{"compound": "AlSiSe", "space_group": "R-3m", "method": "DFT (r2SCAN)", "binding energy of a hydrogen-like donor [meV]": 163.4, "orbital radius of a hydrogen-like donor [Å]": 5.48, "static permittivity that screens a point charge": 8.1}
{"compound": "Zn2SnS4 (zinc tin sulfide)", "space_group": "I-4, No. 82", "method": "DFT (r2SCAN)", "binding energy of a hydrogen-like donor [meV]": 44.5, "orbital radius of a hydrogen-like donor [Å]": 18.0, "static permittivity that screens a point charge": 9.0}
{"compound": "ordered Mg0.5Zn0.5Te0.5Se0.5", "space_group": "R3m, No. 160", "method": "r2SCAN+rVV10", "binding energy of a hydrogen-like donor [meV]": 32.2, "orbital radius of a hydrogen-like donor [Å]": 26.6, "static permittivity that screens a point charge": 8.4}